Calculated properties

[r2SCAN] ordered Hf0.5Zr0.5O2 (P2_1, no. 4), Er-for-Zr substitution, ordered alloy: unpaired electrons outside 4f shells (charge +1) = 0.0, unpaired electrons outside 4f shells (charge 0) = 1, unpaired electrons outside 4f shells (charge -1) = 0.0
[rev-vdW-DF2//r²SCAN+rVV10] clean Si0.5Ge0.5(100)-p(2×2) with buckled dimers, etch step SF6(g) → 2 F (each on 1 Si) + SF4 (on 1 Ge), where the SF4 is held only through its F, with no bond from its S to the surface (SF6 breaking its S-F bond), simulation box with 1.22 nm² in-plane area (remark: not checked against measurements; one random arrangement of the alloy): adsorption energy before reaction (negative if bound) = -0.24 eV, reaction energy (from the separated reactants to the product) = -4.75 eV
[r²SCAN+rVV10] 3-atom zinc nucleus on the clean GaAs(110) surface, best structure from the search, no reaction with the substrate (remark: this method missed its lab check; may include a change of the surface itself): binding energy per atom against isolated adatoms (positive if bound) = 0.05 eV, energy to detach one atom as an isolated adatom = 0.27 eV, energy per atom relative to the bulk metal = 0.61 eV, binding energy per atom against free atoms (positive if bound) = 1.07 eV
[r²SCAN molecular dynamics] hexagonal SiC (silicon carbide) (P6_3mc, no. 186), primary knock-on carbon atom, 4H polytype, PKA on one of the inequivalent sites with 4 Si nearest neighbors, 192-atom supercell at 0 K, recoil along [-1 0.52 0.48 0.73], 45° from the direction to a bonded neighbor, impact parameter 0.9 Å with the Si atom 4.3 Å ahead: farthest excursion of the struck atom (after a recoil of 29.7 eV) = 4.90 Å
[LDA] wurtzite AlN with 8.33% Y on the cation sublattice, (0001) epitaxial film, biaxial strain of +1%, alloy modelled by one Al44Y4N48 SQS, spatially uniform P reversal passing through hexagonal BN-like layers: spontaneous polarization (half the charge switched along c) = 122.2 μC/cm²
[RPBE//rev-vdW-DF2] the reaction CH3OH* → CH3* + OH* on Ir(211) precovered with 1.6 (MeCp) per nm², 1.82 nm² cell (remark: a lower path, on which other bonds change too, may exist; the clean surface's cell may differ in width): energy of the transition state less that on the clean surface, both relative to the gas = 0.16 eV
[rev-vdW-DF2] WF6* on Si-terminated tetragonal WSi2(112) with H* preadsorbed at 7.2 nm⁻², slab area 1.24 × 10⁻¹⁴ cm² per cell (remark: this method missed its lab check on clean surfaces; the layer rearranges into a higher form than its reference, and a lower one may exist): adsorption energy (negative if bound) = -0.68 eV, change in adsorption energy from the clean surface (positive if weaker) = 0.29 eV
[RPBE//rev-vdW-DF2] MoO2F2 adsorbed on the Mo(110) surface precovered with 10.7 × 10^14 Si atoms/cm², slab area 1.12 × 10⁻¹⁴ cm² per cell (remark: the same calculation in rev-vdW-DF2 missed its lab check on clean surfaces; the surface itself rearranges; an adsorbed state may be short-lived): adsorption energy (negative if bound) = -1.13 eV
[r2SCAN] Dy2O3 (Ia-3), Na on Dy's site, on the 8a site with 6 O neighbours at a mean 2.28 Å: distance from the Na atom to its nearest neighbour, O (charge -1) = 2.37 Å, displacement of the Na atom from the lattice site (charge -1) = 0.10 Å
[ωB97M-V/SMD//B3LYP-D4 with no outer waters] [Ru(C2H8N2)(OH)(H2O)3]⁺(aq), octahedral, singlet, ligand bound by 2 amine N; ligand, in any protonation state: ethylenediamine: intrinsic atomic orbital charge on Ru = 0.79 e, intrinsic atomic orbital charge on the ethylenediamine ligand = 0.51 e, mean intrinsic atomic orbital charge per water ligand = 0.13 e, intrinsic atomic orbital charge on the hydroxide ligand = -0.69 e, intrinsic atomic orbital charge on the most positive H = 0.429 e
[LAK with a full core hole on r²SCAN geometries] amorphous In-Zn oxide (In:Zn = 5:1), O atom (neighbours In at 2.17 Å (which has 6 O), In at 2.19 Å (5 O), In at 2.25 Å (5 O), In at 2.41 Å (6 O); 1.79 Å from the defect) at an O vacancy (charge +2; the missing O was bonded to 4 In; nearest metals In at 2.1 Å, In at 2.2 Å, In at 2.3 Å, In at 2.3 Å and In at 3.4 Å), 1 eV broadening, energy scale calibrated to ZnO's measured peak (remark: not checked against measurements; a learned potential made the glass; includes a lasting rearrangement of the glass): peak cross-section of the O K-edge absorption (1st of 2 peaks) = 1.20 Mb, peak cross-section of the O K-edge absorption (2nd of 2 peaks) = 0.68 Mb
[r2SCAN] Cd-doped GaAlAs2 (P-4m2, 1.4×10²¹ cm⁻³, 12.5% of Al sites substituted), chemically ordered alloy, periodic neutral impurities, r2SCAN lattice of the undoped host, spin-orbit coupling neglected (remark: not checked against measurements): shift of the valence band edge on doping (aligned at the host's cores) = 0.193 eV, spectral weight kept by the valence band edge = 87 %, share of the valence band edge on Cd = 5.2 %, shift of the conduction band edge on doping (aligned at the host's cores) = 0.072 eV, spectral weight kept by the conduction band edge = 97 %, share of the conduction band edge on Cd = 0.5 %
[PBEsol ΔSCF on r²SCAN+rVV10 geometries] hexagonal La2O3(0001) hydroxylated to 10.0 OH groups/nm², surface O atom (bonded to H and 3 La, and to Zr of the adsorbate; donating an H bond to N; 0.1 Å below the adsorbate-free surface's top heavy atom) beside the adsorbed product of the step O-H* + Zr(NMe2)4 → O-Zr(NMe2)3* + HNMe2, surface coverage 0.83 nm⁻² (remark: its lab check passed, but had no case like this; one of several forms of this termination; the surface is metastable, as it has a lower form; the product may have lower forms; a little less sure, as it converged slowly): core-level O 1s binding energy (from the vacuum level of the adsorbate-free surface, calibrated to one measured line) = 534.13 eV
[LAK on r²SCAN geometries] amorphous In-Ga-O with In:Ga = 1:2, Ga atom (bonded to 5 O; 2.66 Å from the defect) at interstitial H (charge +1; as a hydroxyl; nearest metals Ga at 2.3 Å, Ga at 2.7 Å, In at 2.7 Å, Ga at 2.8 Å and Ga at 2.9 Å) (remark: such values missed their lab check; a learned potential made the glass; includes a lasting rearrangement of the glass): quadrupole coupling C_Q of ⁷¹Ga = 26.0 MHz
[r²SCAN on r²SCAN+rVV10 geometries] hydroxylated monoclinic ZrO2 (-111) facet with 4.5 μ-OH groups per nm², intact adsorbed W(CO)6, surface coverage 0.75 nm⁻²: shift of the vacuum level by the adsorbate (relative to the adsorbate-free surface) = -0.22 eV
[HSE06] C (Fd-3m), Os on C's site, charge +1, spin 1/2, about D2d symmetry, nucleus: C with 3 C at 1.51 to 1.52 Å and 1 Os at 1.83 Å, 1.83 Å from the atom with the most spin, mean of 4 alike: principal ¹³C hyperfine value (smallest in size) = -12.4 MHz, principal ¹³C hyperfine value (middle in size) = -16.0 MHz, principal ¹³C hyperfine value (largest in size) = -16.4 MHz, core-polarization part of the isotropic ¹³C hyperfine coupling = 1.88 MHz
[optB88-vdW//rev-vdW-DF2] SiH3Cl on the Si-terminated IrSi(011) surface (axes b < a < c) with a precoverage of 8.9 Cl per nm², slab area 1.57 × 10⁻¹⁴ cm² per cell (remark: the same calculation in rev-vdW-DF2 missed its lab check on clean surfaces): adsorption energy (negative if bound) = -0.34 eV
[r2SCAN] interstitially incorporated Rh in amorphous Y2Si2O7, charge state +3, averaged over the lowest-energy site in each cell (remark: this method missed its lab check; a learned potential made the glass): distance from Rh to its nearest atom = 1.98 Å
[r²SCAN+rVV10//rev-vdW-DF2] the reaction SiHN(C(CH3)(NCH3))(CH3)* → Me-amd* + SiH* on Co(0001), Me-amd: N,N'-dimethylacetamidinate (remark: the same calculation in rev-vdW-DF2 missed its lab check): activation barrier from the adsorbed reactant = 0.28 eV
[HSE06-D3(BJ)//r²SCAN+rVV10] bare GaSb(110) surface, etch step (*Br)(*SbH)GaBr2 → the surface without it + GaBr3(g) (GaBr3 leaving; once the site has reacted with 3 HBr), periodic surface cell, 1.58 nm² in area (remark: not checked against measurements; no saddle was found): activation barrier = 1.80 eV
[G0W0@r²SCAN + r²SCAN+rVV10 relaxation energies] tetragonal ordered Ga0.5Al0.5Sb (P-4m2, no. 115), Re-for-Ga substitution, ordered alloy (remark: spin-orbit coupling matters here, and is left out; less sure for a partly filled d or f shell; not converged with the cell's size; not checked against measurements): transition level above valence band (+1/0) = 0.25 eV
[ωB97X-D3(BJ)] the gas-phase ligand exchange SnHCl + BH3 → SnH2 + BH2Cl: Sn-H distance (new bond in the first product) = 1.76 Å, Sn-H Mayer bond order (new bond in the first product) = 0.97, Hirshfeld charge on the Sn in the first product = 0.28 e
[r²SCAN+rVV10//rev-vdW-DF2] reaction Ti(N(CH3)2)Cl* → TiCl* + N(CH3)2* on Si/Ti-terminated C54-TiSi2(131) (axes a < b < c) (remark: this method puts whole depositions too far uphill): reaction energy (each species adsorbed separately) = 1.19 eV
[RPBE//r²SCAN+rVV10] α-cristobalite SiO2(101) with a surface NH2 density of 4.9 nm⁻², etch step (*O)SiF3 + HF(g) + HF(g) → *OH + HF(g) + SiF4(g) (HF breaking the last Si-O back bond, with a second HF as the proton's relay; once the site has reacted with 2 HF), simulation box with 1.63 nm² in-plane area (remark: r2SCAN+rVV10 missed its lab check on barriers; a higher saddle may lie on the way; a lower path may exist; the surface is metastable, as it has a lower form): transition-state energy (relative to the separated reactants) = 1.28 eV, reverse barrier (from the adsorbed products) = 1.83 eV